Calculated properties

RPBE//rev-vdW-DF2 gives N2O(ads) → N2(ads) + O(ads) on the Ir(111) surface (remark: the reactant is unbound in this method, so this means little) an E_a from the adsorbed reactant of 0.04 eV. RPBE//rev-vdW-DF2 predicts that CCHCHC(C)C* dissociation into CCHCHCC* and C* on Ru(0001) has an E_a from the adsorbed reactant of 0.97 eV. optB88-vdW//rev-vdW-DF2 gives the reaction Si3H8* → SiH3SiH2* + SiH3* on Si-terminated tetragonal MoSi2(112) precovered with 16.9 Si per nm² (in-plane cell area 1.24 nm²) (remark: the same calculation in rev-vdW-DF2 missed its lab check on clean surfaces' barriers; the surface itself rearranges; the layer rearranges into a lower form than its reference; the layer has a lower arrangement that the search missed; counts from the reactant's rearranged layer) an E_a from the adsorbed reactant of 0.85 eV and a reverse E_a relative to isolated adsorbed products of 2.22 eV. r²SCAN+rVV10//rev-vdW-DF2 gives NHNH(ads) → NHN(ads) + H(ads) on the Mo(111) surface (remark: the same calculation in rev-vdW-DF2 missed its lab check) an E_a from the adsorbed reactant of 0.70 eV and a transition-state energy referenced to the vapor-phase reactant of -2.59 eV. optB88-vdW//rev-vdW-DF2 gives the reaction Al(CH3CH(CH2)CH3)(N(CH3)2)* → Al(N(CH3)2)* + CH3CH(CH2)CH3* on Al-terminated γ-TiAl(110) (remark: the same calculation in rev-vdW-DF2 missed its lab check; the top lies below the separated reactants or products) an E_a from the adsorbed reactant of 0.83 eV. rev-vdW-DF2 predicts that the reaction SiH4* → SiH3* + H* on Ni-terminated δ-Ni2Si(100) (axes b < a < c) precovered with 1.9 (EtCp) per nm² (in-plane cell area 1.57 nm²) (remark: this method missed its lab check on clean surfaces' barriers; it may split as it lands; the top lies below the separated reactants or products) has an E_a from the adsorbed reactant of 0.04 eV. r²SCAN+rVV10//rev-vdW-DF2 predicts that C2H2(ads) → CHC(ads) + H(ads) on the Rh(211) surface (remark: the same calculation in rev-vdW-DF2 missed its lab check; the slab's lower magnetic state isn't used) has an E_a from the adsorbed reactant of 0.18 eV and a transition-state energy referenced to the vapor-phase reactant of -3.32 eV. r²SCAN+rVV10//rev-vdW-DF2 gives the reaction Hacac* → acac* + H* on Co/Si-terminated CoSi(100) (Hacac: acetylacetone (enol), acac: acetylacetonate) (remark: the same calculation in rev-vdW-DF2 missed its lab check; the slab's lower magnetic state isn't used) an E_a from the adsorbed reactant of 0.69 eV and a transition-state energy referenced to the vapor-phase reactant of -1.17 eV.